Within PBE, Si2CSn (Pmm2) (at 12 GPa) is found to have an a-axis lattice constant of 3.126 angstrom, a unit cell dimension b of 3.867 angstrom, a length of lattice vector c of 5.301 angstrom, a crystallographic density D$_{x}$ of 4.843 g/cm^3, a mean distance to the closest neighbouring atom of 2.051 angstrom and a shortest C nearest-neighbour distance of 1.867 angstrom.
Within PBEsol, SnSi$_{3}$C$_{2}$Ge$_{2}$ (Pmm2) (+2.4% (100) biaxial strain) is found to have an a-axis lattice constant of 3.716 angstrom, a unit cell dimension b of 6.608 angstrom, a length of lattice vector c of 5.475 angstrom, a crystallographic density D$_{x}$ of 4.598 g/cm^3, a mean distance to the closest neighbouring atom of 2.096 angstrom and a shortest C nearest-neighbour distance of 1.930 angstrom.
VTl$_{3}$Se$_{4}$ (I$\bar{4}$3m) was studied in PBEsol, where its a-axis lattice constant equals 7.659 angstrom, its crystallographic density D$_{x}$ equals 7.245 g/cm^3 and its mean distance to the closest neighbouring atom equals 2.595 angstrom.
Within PBEsol, CrVO3 (R3c) (+1% biaxial strain in the (0001) plane) is found to have an a-axis lattice constant of 4.866 angstrom, a length of lattice vector c of 13.79 angstrom, a crystallographic density D$_{x}$ of 5.316 g/cm^3, a mean distance to the closest neighbouring atom of 1.943 angstrom, a shortest V nearest-neighbour distance of 1.941 angstrom and a distance from vanadium to the furthest atom in its first coordination sphere of 2.010 angstrom.
BiGaAg$_{3}$Ni$_{3}$ (Pmm2) was studied in PBEsol, where its a-axis lattice constant equals 3.912 angstrom, its unit cell dimension b equals 5.556 angstrom, its length of lattice vector c equals 5.886 angstrom, its crystallographic density D$_{x}$ equals 10.10 g/cm^3, its mean distance to the closest neighbouring atom equals 2.563 angstrom and its shortest Ag nearest-neighbour distance equals 2.642 angstrom.
ZnMg$_{3}$Te$_{4}$ (P$\bar{4}$3m) (-2% (111) biaxial strain) was studied in PBE, where its a-axis lattice constant equals 6.376 angstrom, its crystallographic density D$_{x}$ equals 4.159 g/cm^3, its mean distance to the closest neighbouring atom equals 2.719 angstrom, its shortest Mg nearest-neighbour distance equals 2.782 angstrom, its distance from magnesium to the furthest atom in its first coordination sphere equals 2.805 angstrom and its strain component in the direction normal to (111) equals 1.517 %.
Ag$_{3}$Cr$_{2}$Mg$_{4}$ (C2/m) was studied in PBE, where its a-axis lattice constant equals 9.797 angstrom, its unit cell dimension b equals 5.589 angstrom, its length of lattice vector c equals 12.95 angstrom and its interaxial angle β in the conventional cell equals 102.4 deg.
Within PBE, YAlO3 (R-3c) (+1% biaxial strain in the (0001) plane) is found to have an a-axis lattice constant of 5.352 angstrom, a length of lattice vector c of 12.68 angstrom, a crystallographic density D$_{x}$ of 5.191 g/cm^3, a mean distance to the closest neighbouring atom of 1.986 angstrom, a shortest Y nearest-neighbour distance of 2.257 angstrom and a distance from yttrium to the furthest atom in its first coordination sphere of 2.257 angstrom. When unstrained YAlO3 (orthorhombic perovskite, Pnma) is measured, the density is 5.35 g/cm³.
1T-PtSe$_{2}$ (pressure: 1 GPa) was studied in PBE+D3(BJ), where its a-axis lattice constant equals 3.765 angstrom, its length of lattice vector c equals 4.758 angstrom, its crystallographic density D$_{x}$ equals 10.04 g/cm^3, its mean distance to the closest neighbouring atom equals 2.522 angstrom, its shortest Se nearest-neighbour distance equals 2.522 angstrom and its distance from selenium to the furthest atom in its first coordination sphere equals 2.522 angstrom. Measurements on PtSe2 (CdI2 type, P-3m1) at ambient pressure find a = 3.73, c = 5.07 Å (X-ray diffraction). Measurements on PtSe2 (P-3m1) at ambient pressure find a density of 9.53 g/cm³.
Ta$_{3}$SbO$_{10}$ (Pm) (+0.75% uniaxial deformation along [010]) was studied in PBE, where its a-axis lattice constant equals 3.878 angstrom, its unit cell dimension b equals 3.906 angstrom, its length of lattice vector c equals 13.15 angstrom, its crystallographic density D$_{x}$ equals 6.875 g/cm^3, its mean distance to the closest neighbouring atom equals 1.949 angstrom and its shortest Sb nearest-neighbour distance equals 1.950 angstrom.
Within PBE+U, V2Mn2O5F7 (C2) is found to have an a-axis lattice constant of 9.281 angstrom, a unit cell dimension b of 5.207 angstrom, a length of lattice vector c of 8.929 angstrom and an interaxial angle β in the conventional cell of 108.8 deg.
Within PBE, FeCoNi (P3m1) (+0.5% biaxial strain in the (0001) plane) is found to have an a-axis lattice constant of 2.511 angstrom, a length of lattice vector c of 6.174 angstrom, a crystallographic density D$_{x}$ of 8.542 g/cm^3, a mean distance to the closest neighbouring atom of 2.506 angstrom, a shortest Ni nearest-neighbour distance of 2.503 angstrom and a distance from nickel to the furthest atom in its first coordination sphere of 2.514 angstrom.